DFT results

| Compound | System | Method | Remark | Activation barrier (from the adsorbed state) [eV] |
|---|---|---|---|---|
| bare Mo(110) slab | reaction Si(OH)(OtBu)3 → Si(OH)(OtBu)2* + OtBu* (Si(OH)(OtBu)3 = tris(tert-butoxy)(hydroxy)silane), supercell area of 1.12 nm² | RPBE//r²SCAN+rVV10 | r2SCAN+rVV10 missed its lab check on barriers; crowded by its periodic images; the adsorbed molecule has a nearly broken bond | 0.22 |